We ran DFT-r2SCAN on a (100)-oriented surface of MnFe3PtNi3 in Imm2 (8.9 Å thick film) and found that its magnetic moment is 2.0 μB per atom.

We ran WC on a (100)-oriented surface of Co2PtNi4 in Imm2 (6.3 Å thick film) and found that its magnetic moment is 1.0 μB per atom.

When a (110)-oriented surface of La2CoPtGe4 in Amm2 (7.6 Å thick film) is calculated with DFT-PBEsol, the magnetic moment is 0.0 μB per atom.

When a (100)-oriented surface of Ni3Cu in Imm2 (7.4 Å thick film) is calculated with DFT-r2SCAN, the magnetic moment is 0.5 μB per atom.

We ran r2SCAN+SOC on NbMnFeAl in F-43m and found that its magnetic moment is 1.1 μB per atom.

When a (010)-oriented surface of Co3NiCu3 in Imm2 (8.7 Å thick film) is calculated with DFT-PBEsol, the magnetic moment is 0.8 μB per atom.

When NaLiMnBr2Cl2 in Pm is calculated with HLE16, the magnetic moment is 0.7 μB per atom.

We ran DFT-r2SCAN on the (110) surface of Ti2MnFe in Fm-3m (4.1 Å film) (remark: doubtful) and found that its magnetic moment is 0.6 μB per atom.

When Sr2RuCuO6 in R3 is calculated with DFT-HSE06 (remark: doubtful), the magnetic moment is 0.1 μB per atom.

When the (100) surface of LaCoNiP2 in I-4m2 (5.7 Å film) is calculated with BEEF-vdW (remark: doubtful), the magnetic moment is 0.0 μB per atom.

We ran DFT-PBEsol on a (11-20)-oriented surface of IrCo4Ni3 in P3m1 (3.8 Å thick film) and found that its magnetic moment is 1.2 μB per atom.

We ran r2SCAN+rVV10 on a (100)-oriented surface of CoAu8 in I4/mmm (17.4 Å thick film) (remark: not the ground state) and found that its magnetic moment is 0.2 μB per atom.

When a (100)-oriented surface of orthorhombic GdInO3 (8.8 Å thick film) is calculated with DFT-HSE06, the magnetic moment is 1.4 μB per atom.

We ran DFT-HSE06 on a (001)-cut slab of CoNi2 (~10 Å thick, outermost Ni replaced by Pt) and found that its magnetic moment is 1.2 μB per atom.

When Mn2ZrWO8 in Cmmm is calculated with HISS (remark: not the ground state), the magnetic moment is 0.7 μB per atom.

We ran DFT-PBEsol on a (001)-cut slab of Fe4Co3 (≈10-Å-thick layer, film plane {100} in the underlying cubic frame, outermost Fe exchanged for Mn) and found that its magnetic moment is 2.6 μB per atom.